Q: What does BEEF-vdW give for a neutral H interstitial in TiGa in P-1 (32-atom cell)?
A: The electronic density of states near the Fermi level (within about 0.4 eV) is 0.750 states/eV per atom.

Q: What does DFT (PBEsol) give for the point defect Li_Mg (site 5 of 5) in Mg15Y in P-6m2, hexagonal (substituted fraction x = 1/30)?
A: The electronic density of states near the Fermi level (within about 0.4 eV) is 0.495 states/eV per atom.

Task: estimate the hybrid DFT (HSE06) result for the point defect N_C (site 4 of 4) in Hf5Ta2C7 in C2/m, monoclinic (substituted fraction x = 1/21).
Answer: electronic density of states near the Fermi level (within about 0.4 eV) 0.182 states/eV per atom

Task: estimate the GAM result for the neutral point defect Pd_Y in YPdSn in P31m, trigonal (periodic cell with 27 atoms) (remark: doubtful: it relaxed to a cell whose proportions differ from the given one's by over 8%).
Answer: electronic density of states near the Fermi level (within about 0.4 eV) 0.515 states/eV per atom